Simulation summary

According to hybrid DFT (HSE06), Mg2CdZnS4 (P3m1) (P3m1 order with 30% unlike pairs) has a volume of 22.7 Å³ per atom.
At the DFT (r2SCAN) level, layered LiNiO2 (R-3m) (at 8 GPa) shows a lattice constant a of 2.819 Å, a lattice constant c of 13.73 Å, a density of 5.146 g/cm³, a mean distance to the nearest neighbour of 1.963 Å, a shortest distance from O to its first shell of neighbours of 1.935 Å and a longest distance from O to its first shell of neighbours of 2.047 Å. Experimentally, LiNiO2 (R-3m) at ambient pressure has a density of 4.8 g/cm³. Experimentally, LiNiO2 (hexagonal layered, R-3m) at ambient pressure has a = 2.885, c = 14.2 Å.
At the DFT (PBEsol) level, Ca3CdO4 (R-3m) shows a hole mass (harmonic mean over directions) of 0.804 m_e.
At the r²SCAN+rVV10 level, manganese tribromide (R$\bar{3}$, #148) (spin-polarized, FM) shows a largest spin moment on one atom of 3.972 μB.
According to DFT (PBEsol), ZrAl3-type Pd$_{3}$In (+1% (001) biaxial strain) has an energy relative to the unstrained cell of 1.076 meV/atom and a mean in-plane stress, positive in tension of 1.137 GPa.
According to mBEEF, Ba$_{4}$PtOI$_{2}$ (P2/m, #10) has a calculated band gap of 0.00 eV.
At the SevenNet-0+D3(BJ) (machine-learned potential) level, LiHg2TlS4 (I-42m) shows a volume of 24.5 Å³ per atom.
According to rev-vdW-DF2, Na$_{2}$RuBr$_{6}$ (R$\bar{3}$, #148) has a lowest optical phonon at the zone centre (negative if imaginary) of 35.25 cm⁻¹.
At the DFT (PBEsol) level, ScHfGa4 (F-43m) shows a density of states within about 0.2 eV of the Fermi level of 0.364 states/eV per atom, a shear modulus (Hill average) of 74.80 GPa, a Young's modulus (Hill average) of 183.3 GPa, an elastic constant C11 of 222.0 GPa, an elastic constant C12 of 55.64 GPa and an elastic constant C44 of 69.69 GPa.
According to DFT (PBEsol), MgMoMn2B4 (Pmmm) has a density of states within about 0.2 eV of the Fermi level of 0.518 states/eV per atom, a shear modulus (Hill average) of 140.4 GPa, a Young's modulus (Hill average) of 340.3 GPa, a Poisson's ratio (Hill average) of 0.211, a longitudinal speed of sound in a polycrystal of 8.013 km/s and a transverse speed of sound in a polycrystal of 4.847 km/s.
According to DFT (r2SCAN), molybdenum trioxide (Cc, #9) has a median energy of the optical transitions of 4.998 eV.
According to DFT (PBEsol), Ruddlesden–Popper bilayer strontium ruthenate (I4/mmm, #139) (sheared by +3.6% between the [110] and [001] axes) has a magnetic moment of 0.29 μB per atom.
At the hybrid DFT (HSE06) level, In3AlAs4 (R-3m) shows a calculated band gap of 0.00 eV.
At the hybrid DFT (HSE06) level, Ba$_{2}$Pt$_{3}$AgSn$_{4}$ (P$\bar{4}$m2, #115) shows a density of states within about 0.2 eV of the Fermi level of 0.407 states/eV per atom.
According to DFT (PBEsol), NdCuAl (P$\bar{6}$2m, #189) has a formation energy of -0.35 eV per atom.
According to DFT (PBEsol), Ca2GeSe4 (P21/m) has a hole mass (harmonic mean over directions) of 0.388 m_e.
According to r²SCAN+rVV10, C$_{2}$H$_{6}$Br$_{5}$SeTa (Cmc2$_{1}$, #36) (+0.8% (100) biaxial strain) (remark: doubtful) has an electron effective mass of 3.70 electron masses.
At the SCAN level, Mg$_{2}$NiS$_{4}$ (Imma, #74) shows a density of states within about 0.4 eV of the Fermi level of 0.444 states/eV per atom.
According to DFT (r2SCAN), KVN$_{2}$ (Fd$\bar{3}$m, #227) has an electron effective mass of 0.25 electron masses.
At the HSE06@PBE level, zirconium germanate (Cmmm, #65) shows a calculated smallest direct gap of 3.211 eV.
At the SevenNet-l3i5 (machine-learned potential) level, LiLaTi$_{2}$O$_{6}$ (R3, #146) shows an elastic constant C11 of 207.9 GPa, an elastic constant C12 of 98.89 GPa, an elastic constant C13 of 58.74 GPa, an elastic constant C33 of 186.3 GPa and an elastic constant C44 of -11.57 GPa.
According to HSEsol, tetragonal diplatinum silicide has a calculated band gap of 0.00 eV.
According to AM05, Pt$_{6}$NiBi (P4/mmm, #123) has a density of states within about 0.2 eV of the Fermi level of 1.419 states/eV per atom, a spin polarisation near the Fermi level of -45.45 % and a largest spin moment on one atom of 0.746 μB.
According to DFT (PBEsol), MgZn6Te7 (R3m) (+2.25% biaxial strain in the (11-20) plane) has a volume of 29.5 Å³ per atom.